Formula	Space group	Case	Method	Result
D019 Ti3Sn	P6_3/mmc	arsenic-for-tin substitution (AsSn), 1 in every 6 substituted	rVV10	average DOS within approximately ±0.4 eV of the Fermi level 1.230 states/eV per atom
Mg2MnBr6	P-31m	-	SCAN+rVV10	largest atomic spin magnetic moment 4.505 μB
La2Pt5Zn5	Pmmm	-	r2SCAN	average DOS within approximately ±0.4 eV of the Fermi level 0.437 states/eV per atom
Ge5Si	P21	In substituting for Si, 1 in 4	r2SCAN	computed largest spacing between adjacent energy levels near the Fermi level 0.518 eV; computed energy gap between occupied and unoccupied states 0.000 eV